Computed values

CaHfO3/La0.5Y0.5Al0.25Lu0.75O3, strained to La0.5Y0.5Al0.25Lu0.75O3 (001)
functional: a dielectric-dependent hybrid with spin–orbit coupling
hole barrier from the first layer into the second: -0.974 eV
computed first layer's gap: 6.644 eV
computed second layer's gap: 6.295 eV